DFT results

LDA predicts that the point defect N_C (next to 4 Si) in GeSi2C2Sn (space group Pmm2) (1 in every 8 substituted) has a density of electronic states g(E) within roughly 0.4 eV on either side of the Fermi level of 0.195 states/eV per atom.